Within TASK, the arsenic-vacancy–hydrogen complex near the interface of Al₂O₃-capped cation-terminated In₀.₅Ga₀.₅As(001) (7.9 Å into the In0.5Ga0.5As from interface 1, the upper cation-terminated (001) face of In0.5Ga0.5As against Al2O3) (remark: one site in one model; one charge is only metastable; the same calculation in HSE06 missed its lab check) is found to have a transition level above valence band of In0.5Ga0.5As (+2/0) of -0.08 eV and a transition level above valence band of In0.5Ga0.5As (+1/0) of -0.35 eV.